Calculated properties

clean (001)-oriented slab of monoclinic WO3, etch step COF2(g) → COF (on 1 O) + F (on 1 W) (COF2 breaking its C-F bond), surface unit cell of 1.08 nm²; r²SCAN+rVV10; q_TS(O) of the reacting atom (Bader) -0.88 e
wurtzite Zn0.67Mg0.33O with 4.17% of the anions replaced by Se, 0 GPa, one Zn32Mg16O46Se2 quasirandom supercell, spatially uniform +P to −P switching through P6_3/mmc; HSE06 on r²SCAN+rVV10 geometries; computed bandgap (at the transition state) 2.62 eV
GaInZnO4 (#160), W-for-Ga substitution (W_Ga), ordered model, q = +3, n_def = 1×10²⁰ cm⁻³, without phonon-carrier scattering; r²SCAN + T-matrix and Boltzmann transport (remark: this method missed its lab check on dopants that give free carriers; the real, disordered material conducts heat much less well); avg. phonon-defect scattering rate (ΔM only, f = 1 THz) 0.30 ns⁻¹; avg. phonon-defect scattering rate (ΔM only, f = 1.5 THz) 2.1 ns⁻¹
Ge-I, Bi–As complex (Bi_Ge–As_Ge), total spin moment of 1 μB in the +1 charge state and 0 μB in the 0 charge state; r2SCAN meta-GGA (remark: one charge is never the lowest (negative U); it has rearranged away from the named sites; one vibration describes it poorly; from an extrapolated curve; such values missed their lab check); Huang–Rhys factor S for relaxation in charge state +1 from the geometry of charge state 0 54; Huang–Rhys factor S for relaxation in charge state 0 from the geometry of charge state +1 51
Cl elimination from adsorbed SiH3Cl to adsorbed SiH3 on Si-terminated PtSi(011) (lattice axes b < a < c) carrying 15.8 preadsorbed Si/nm², 1.58 nm² surface supercell; rev-vdW-DF2 (remark: the search may have missed a lower arrangement of the layer); transition-state Si–Cl bond length for the bond being broken 2.35 Å; ν‡ (magnitude of the imaginary frequency, fixed slab) 111 cm^-1; total net Bader charge of the adsorbed species in the TS geometry -0.16 e; ZPE difference between transition state and initial state -0.02 eV
monoclinic ZrO2 (#14), P-for-O substitution (P_O), 4e site, 3 Zr + 1 O neighbors, mean distance 2.21 Å; r2SCAN meta-GGA; nearest-neighbour P–O distance, charge state +7 1.58 Å; Δr(P) from the lattice site, q = +7 2.31 Å
Ru substituting for Cu at the (211) twin boundary in θ-CuAl2, 1.36 solute atoms per nm²; DFT (PBEsol) (remark: not checked against measurements; may include another fault beside the boundary); segregation energy relative to the equivalent site in bulk CuAl2 (negative if bound), most stable site -0.33 eV
the product complex of the gas-phase ligand exchange Ni(dmap)2 + AlH3 → NiH(dmap) + AlH2(dmap), singlet; dmap: 1-dimethylamino-2-propoxide; PW6B95-D3(BJ)//ωB97X-D3(BJ) (remark: not checked against measurements; spin-contaminated); enthalpy relative to the separated reactants at 298 K -288.4 kJ/mol
fluorine-passivated Si0.5Ge0.5(100)-2×1 surface with a single F bonded to every dimer atom, etch step (*Ge)(*Si)(*SiF)GeF + H(g) → (*Ge)(*Si)GeHF + *SiF• (H• breaking the Ge-Si dimer bond, from the Ge side), at a site with one Ge that starts bonded to F at 1.75, Si at 2.40, Si at 2.47 and Ge at 2.44 Å, whose 2.47 Å bond breaks, 1.22 nm² cell; r²SCAN+rVV10 (remark: not checked against measurements; one random arrangement of the alloy); net energy change from non-interacting reactants to product at the preferred site among those tested -1.48 eV
zinc-blende BAs, Si–As complex (Si_B–As_B), most stable configuration of each charge state; DD-r²SCAN (remark: not checked against measurements); lowest principal value of the force dipole tensor at defect charge q = 0 (positive when it dilates the crystal) 20.1 eV; intermediate principal elastic dipole component, charge 0 (sign convention: positive = expansive) 29.0 eV; P_1 in the 0 charge state (elastic dipole principal values ordered P_1 ≥ P_2 ≥ P_3, positive for dilatation of the crystal) 33.5 eV
bare Ir(111), W atom (bonded to 4 N, and to Ir of the surface) of intact adsorbed W(NtBu)2(NMe2)2, coverage 0.63 per nm²; r²SCAN+rVV10; min. W-N bond distance 1.77 Å; longest W–N bond length 2.22 Å; tungsten–iridium bond distance to the surface 2.61 Å; Δz above the uppermost heavy atom of the adsorbate-free surface 2.4 Å
W (#223), Si impurity; PBEsol on r²SCAN geometries (remark: the same calculation in r2SCAN missed its lab check on differences between solutes); equilibrium activation energy for diffusion by the vacancy mechanism, relative to its most stable site 6.08 eV
zinc-blende GaAs, vacancy–Mg complex (V_As–Mg_Ga), charge +1, spin 1/2, about C3v symmetry, nucleus: Ga with 3 As at 2.42 to 2.43 Å, with the most spin, mean of 3 alike; PBEsol on HSE06 geometries (remark: this charge is never the stable one; not fully relaxed); N↑ − N↓ in the atom's Voronoi cell 0.168 electrons
gaseous CoFCl(tmeda), name: chlorofluoro(tetramethylethylenediamine)cobalt; ωB97M-V//ωB97X-D3(BJ); energy of the relaxed cation relative to the cation at the neutral geometry -0.38 eV
monoclinic (P21/c) Hf0.25Zr0.75O2 with Ga on 6.25% of the cation sites and compensating vacancies on 1.56% of the O sites, stress-free, one quasi-random Zr23Hf7Ga2O63 cell; HSE06 hybrid DFT (remark: not checked against measurements); pseudocubic short-axis length 5.143 Å; length of the middle pseudocubic axis 5.162 Å; max(a_pc, b_pc, c_pc) 5.324 Å
clean β-Ga2O3(010), ordered monolayer of the alcohol C18H38O (R-OH → RO* + H*, R = octadecyl, H* on a surface anion), 2.91 molecules/nm², 2 per cell; rev-vdW-DF2 (remark: this kind of calculation missed its lab check; such changes were mostly too negative); coating-induced vacuum level shift without band bending -1.41 eV
reaction Co(iPr-dad)2* → Co(iPr-dad)* + iPr-dad* on Co/Si-terminated CoSi(100) precovered with 3.8 I per nm², 1.56 nm² cell, iPr-dad: 1,4-diisopropyl-1,4-diazabutadiene; rev-vdW-DF2 (remark: this method missed its lab check on clean surfaces' barriers; the barrier may be too high, as the path starts above the reactants' lowest state; the search may have missed a lower arrangement of the layer; a lower path may have been missed; any barrier to entering the layer is left out; DFT didn't follow the whole path); E_TS − E(gas-phase reactant) -0.87 eV
H abstraction from CH3OH* forming CH3O* and H* on Rh(111) functionalized with 1.3 acac per nm², 1.57 nm² cell, acac: acetylacetonate; RPBE//rev-vdW-DF2 (remark: any barrier to entering the layer is left out); E_TS − E(gas-phase reactant) 0.91 eV
Ga vacancy with added 2 H near the interface of SiO2 on the polar faces of GaN, depth 3.3 Å in the GaN, Ga-polar (0001) face against SiO2, interface 1; TASK (remark: one site in one model; shallow levels aren't counted); stable charge state at the VBM of GaN 0.00 e; most stable defect charge when the Fermi energy is at the bottom of the GaN conduction band -1 e
the aqueous reaction CH3COOH + SiF3(OSiH3) → SiF3(OC(O)(CH3)) + SiH3(OH), undissociated molecules at 1 mol/L in pure water, no explicit solvent; DLPNO-CCSD(T)/CBS//B3LYP-D4 plus ωB97M-V/SMD solvation (remark: checked against only a few measurements); ΔG_rxn at 25 °C 42.2 kJ/mol
bulk crystalline InF3 (R-3c), etch reaction InF3(s) + 3 H2O(g) → In(OH)3(g) + 3 HF(g); RPBE//r²SCAN+rVV10 (remark: only r2SCAN+rVV10 has a lab check's verdict); overall reaction energy per atom removed 2.84 eV
Ta5N6 (P63/mcm), H trapped at a vacancy of N; r2SCAN meta-GGA (remark: not checked against measurements; the real crystal is probably full of vacancies, unlike this ideal one); log₁₀(N_vac/N_host) for a trapped H fraction of 0.5 at T = 100 °C -17.6; log₁₀(N_vac/N_host) for a trapped H fraction of 0.5 at T = 400 °C -10.0; log₁₀(N_vac/N_host) for a trapped H fraction of 0.5 at T = 800 °C -6.5
elementary step MoO2NBr* → MoO2Br* + N* over Mo/N-terminated β-Mo2N(001); harmonic transition-state theory on rev-vdW-DF2 (remark: this method missed its lab check on barriers); log10 of the forward rate constant in s⁻¹ at 200 °C 3.4; log10 of the forward rate constant in s⁻¹ at 300 °C 5.1; log10 of the forward rate constant in s⁻¹ at 400 °C 6.3; log10 of the backward rate constant in site⁻¹ s⁻¹ at 300 °C and unit coverages 2.0
W_3 on clean Si(100)-p(2×2) with buckled dimers; r²SCAN+rVV10 (remark: this method missed its lab check; reactions weren't searched for, so a lower one may exist); energy difference E(surface bonds broken) − E(lowest intact form) -0.54 eV
V2N (P-31m), interstitial Zn; optB86b-vdW on r²SCAN geometries (remark: not checked against measurements); Zn defect formation energy (reference: elemental bulk Zn) 5.12 eV
gas-phase dissociative electron attachment e⁻ + Y(NH2)(NMe2)2 → Y(NH2)(NMe2)⁻ + NMe2; ωB97M-V//ωB97X-D3(BJ) (remark: not checked against measurements); thermodynamic threshold (T = 0 K) 2.86 eV
non-crystalline In–Ga–Zn oxide with [In]:[Ga]:[Zn] = 2:1:3, In atom (bonded to 6 O; 3.21 Å from the defect) at interstitial H (charge -1; as H on metal; nearest metals Zn at 1.6 Å, Zn at 1.7 Å, Zn at 2.8 Å, Zn at 2.8 Å and Ga at 3.0 Å); LAK on r²SCAN geometries (remark: such values missed their lab check, which had only other elements; a learned potential made the glass; usually not the lowest form at this charge); ¹¹⁵In C_Q 149 MHz
cubic BN (F-43m) with a 6.25% Be fraction on the B sublattice (5.3×10²¹ cm⁻³), non-SOC calculation, ordered array of neutral impurities, host at its undoped r2SCAN lattice constants; LAK on r²SCAN geometries (remark: the same calculation in HSE06 missed its lab check); computed bandgap shift upon doping, measured between the host-like band edges -0.004 eV
β-Si3N4(0001) (NH2: 6.0 nm⁻², NH: 6.0 nm⁻²), band of the Si-N stretch of NH2 bonded to Si (mixed with the motion of the slab's own bonds; 6 modes per cell) at the reacting site before the step N-H* + HfBr4 → N-HfBr3* + HBr, 1.5 nm² supercell; DFT (PBEsol); average bond length for the stretching mode 1.732 Å
Ag atom dissolved interstitially in amorphous Zr2Al2O7, +1 charge state, average over supercells; r2SCAN meta-GGA (remark: a learned potential made the glass); Q_Bader(Ag) at the initial minimum of the migration path 0.64 e; net magnetic moment (spin) before the hop 0.0 Bohr magnetons; nearest-neighbor distance of Ag in the initial state of migration 2.25 Å; initial-state strain energy of the glass matrix for migration 1.27 eV
adatom of hydrogen on the (111)-oriented platinum surface, 5 H* per cell, areal density 10.6 nm⁻², weakest-binding H at its minimum-energy site, other H* staying adsorbed; rev-vdW-DF2; Δr_max of the host atoms (due to all H in the cell) 0.08 Å; total strain energy of the substrate in the simulation cell, arising from all its H atoms 0.08 eV
non-crystalline In–Ga–Zn oxide with [In]:[Ga]:[Zn] = 1:3:2, O atom (bonded to 2 Ga and 1 Zn; 2.15 Å from the defect) at interstitial H (charge +1; as a hydroxyl; nearest metals Ga at 2.4 Å, In at 2.6 Å, Ga at 2.7 Å, Zn at 2.9 Å and Ga at 3.2 Å); LAK on r²SCAN geometries (remark: such values missed their lab check; a learned potential made the glass); nuclear quadrupole coupling constant C_Q of ¹⁷O 5.16 MHz